Calculations on Ce-doped monoclinic HfO$_2$ (P21/c) with 6.25% of cation sites substituted (in-plane cell vectors of the polar phase's (001) plane scaled by -2% biaxial strain, own orientation of lowest energy, one special quasi-random Hf$_{30}$Ce$_2$O$_{64}$ cell) with r²SCAN+rVV10 (remark: not checked against measurements) yield an energy relative to the polar Pca21 film of -17.7 meV per formula unit.
With r²SCAN+rVV10, we obtain for Ti-doped monoclinic ZrO$_2$ (P21/c) with 6.25% of cation sites substituted (in-plane cell vectors of the polar phase's (111) plane scaled by +2% biaxial strain, own orientation of lowest energy, one special quasi-random Zr$_{30}$Ti$_2$O$_{64}$ cell) (remark: not checked against measurements) an energy relative to the polar Pca21 film of -10.3 meV per formula unit.
With GGA-PBEsol, we obtain for vacancy-compensated Ba-doped Pca2₁ HfO$_2$, Ba on 3.12% of cation sites and vacancies on 1.56% of O sites (in-plane cell vectors of the polar phase's (111) plane scaled by -3% biaxial strain, own orientation of lowest energy, one special quasi-random Hf$_{31}$BaO$_{63}$ cell) (remark: not checked against measurements) an energy relative to the polar Pca21 film of 0.0 meV per formula unit.
With GGA-PBEsol, we obtain for ZrO$_2$ in the tetragonal P42/nmc structure with Y replacing 6.25% of the cations, charge-balanced by vacancies on 1.56% of the O sites (in-plane cell vectors of the polar phase's (001) plane scaled by -1% biaxial strain, own orientation of lowest energy, one special quasi-random Zr$_{30}$Y$_2$O$_{63}$ cell) (remark: the same calculation in r2SCAN+rVV10 missed its lab check) an energy relative to the polar Pca21 film of -1.7 meV per formula unit.
With HSE06 on r²SCAN+rVV10 geometries, we obtain for monoclinic (P21/c) Hf0.5Zr0.5O2 with Ga on 6.25% of the cation sites and compensating vacancies on 1.56% of the O sites (clamped to the polar phase's (001) plane at 0% biaxial strain, in its own lowest orientation, one quasi-random Hf15Zr15Ga2O63 cell) (remark: not checked against measurements) an energy relative to the polar Pca21 film of -47.3 meV per formula unit.
Calculations on vacancy-compensated Mg-doped Pca2₁ ZrO$_2$, Mg on 3.12% of cation sites and vacancies on 1.56% of O sites (in-plane cell vectors of the polar phase's (001) plane scaled by +3% biaxial strain, own orientation of lowest energy, one special quasi-random Zr$_{31}$MgO$_{63}$ cell) with r²SCAN (remark: not checked against measurements) yield an energy relative to the polar Pca21 film of -22.1 meV per formula unit.
With LDA, we obtain for P42/nmc HfO$_2$ containing 1.56% uncompensated V_O per O site (coherent with the polar phase's (111) plane at +2% biaxial strain, in its own energetically preferred orientation, Hf$_{32}$O$_{63}$ simulation cell) (remark: the same calculation in r2SCAN+rVV10 missed its lab check; the tetragonal cell is distorted, and is tetragonal only on average) an energy relative to the polar Pca21 film of 44.1 meV per formula unit.
Calculations on orthorhombic antipolar ZrO$_2$ (space group No. 61, Pbca) containing barium on 3.12% of its cation sites and charge-balancing oxygen vacancies on 1.56% of its O sites (in-plane cell vectors of the polar phase's (111) plane scaled by +3% biaxial strain, own orientation of lowest energy, one special quasi-random Zr$_{31}$BaO$_{63}$ cell) with LDA (remark: not checked against measurements) yield an energy relative to the polar Pca21 film of 4.7 meV per formula unit.
Calculations on Hf$_{0.5}$Zr$_{0.5}$O$_2$ in the tetragonal P42/nmc structure with Mg replacing 3.12% of the cations, charge-balanced by vacancies on 1.56% of the O sites (in-plane cell vectors of the polar phase's (111) plane scaled by 0% biaxial strain, own orientation of lowest energy, one special quasi-random Zr$_{16}$Hf$_{15}$MgO$_{63}$ cell) with GGA-PBEsol (remark: the same calculation in r2SCAN+rVV10 missed its lab check) yield an energy relative to the polar Pca21 film of 35.9 meV per formula unit.
Calculations on Sr-doped m-ZrO$_2$ (P21/c), 3.12 cat% Sr, with 1.56% compensating O vacancies (in-plane cell vectors of the polar phase's (001) plane scaled by -1% biaxial strain, own orientation of lowest energy, one special quasi-random Zr$_{31}$SrO$_{63}$ cell) with LDA (remark: not checked against measurements) yield an energy relative to the polar Pca21 film of -17.1 meV per formula unit.
With r²SCAN, we obtain for Al-doped m-Hf$_{0.5}$Zr$_{0.5}$O$_2$ (P21/c), 6.25 cat% Al, with 1.56% compensating O vacancies (in-plane cell vectors of the polar phase's (001) plane scaled by -1% biaxial strain, own orientation of lowest energy, one special quasi-random Hf$_{15}$Zr$_{15}$Al$_2$O$_{63}$ cell) (remark: not checked against measurements) an energy relative to the polar Pca21 film of -37.1 meV per formula unit.
Calculations on tetragonal (P42/nmc) Hf0.5Zr0.5O2 with La on 6.25% of the cation sites and compensating vacancies on 1.56% of the O sites (clamped to the polar phase's (111) plane at +3% biaxial strain, in its own lowest orientation, one quasi-random Hf15Zr15La2O63 cell) with LDA (remark: the same calculation in r2SCAN+rVV10 missed its lab check; the tetragonal cell is distorted, and is tetragonal only on average) yield an energy relative to the polar Pca21 film of -4.7 meV per formula unit.
Calculations on monoclinic (P21/c) HfO2 with Mg on 3.12% of the cation sites and compensating vacancies on 1.56% of the O sites (clamped to the polar phase's (111) plane at +3% biaxial strain, in its own lowest orientation, one quasi-random Hf31MgO63 cell) with r²SCAN (remark: not checked against measurements) yield an energy relative to the polar Pca21 film of -54.5 meV per formula unit.
With GGA-PBEsol, we obtain for orthorhombic antipolar HfO$_2$ (space group No. 61, Pbca) containing aluminum on 6.25% of its cation sites and charge-balancing oxygen vacancies on 1.56% of its O sites (in-plane cell vectors of the polar phase's (111) plane scaled by +1% biaxial strain, own orientation of lowest energy, one special quasi-random Hf$_{30}$Al$_2$O$_{63}$ cell) (remark: not checked against measurements) an energy relative to the polar Pca21 film of 3.2 meV per formula unit.
With LDA, we obtain for Ca-doped m-ZrO$_2$ (P21/c), 3.12 cat% Ca, with 1.56% compensating O vacancies (in-plane cell vectors of the polar phase's (001) plane scaled by +2% biaxial strain, own orientation of lowest energy, one special quasi-random Zr$_{31}$CaO$_{63}$ cell) (remark: not checked against measurements) an energy relative to the polar Pca21 film of -65.1 meV per formula unit.
Calculations on monoclinic (P21/c) HfO2 (clamped to the polar phase's (001) plane at -3% biaxial strain, in its own lowest orientation) with LDA (remark: not checked against measurements) yield an energy relative to the polar Pca21 film of -41.9 meV per formula unit.